## KTeO$_{2}$Br (P2$_{1}$/m, No. 11)
HSE results
calculated bandgap: 3.55 eV